1. cinnabar-type HgSe in #154, Bi replacing Hg, 1 in 12: r²SCAN+SOC (remark: doubtful: it includes the strain energy of another functional's geometry) substitution energy 1.06 eV
2. Hf2ZrNi2Si3 in C2/m, Pd substituting for Ni (site 1 of 2), 1 in 12: r²SCAN+rVV10 substitution energy 0.07 eV
3. Ge1 Sc2 Te1 in #160, Se replacing Te, 1 in 7: PET-MAD-S 1.6 (machine-learned potential) substitution energy -0.67 eV
4. Au6 Ca1 Ge2 in #123, Zn replacing Au (12-fold site), 1 in 24: PET-OMat-S (machine-learned potential) substitution energy -0.32 eV
5. O4 Sc1 V1 in #15, Ir replacing vanadium, 1 in 4: mBEEF (remark: doubtful: it includes the strain energy of another functional's geometry) substitution energy 7.82 eV
6. Sn3Ge4Se2Te5 in Cm, Al substituting for Sn (site 2 of 3), 1 in 9: DFT-HSE06 (remark: doubtful: it includes the strain energy of another functional's geometry) substitution energy 0.16 eV
7. Fe2 Sn1 Ta1 in #225, Sb replacing Sn, 1 in 8: DFT-PBEsol (remark: not the ground state) substitution energy 0.26 eV
8. Co1 P1 Pd1 in #129, Ni replacing Co, 1 in 8: DFT-HSE06 substitution energy -0.02 eV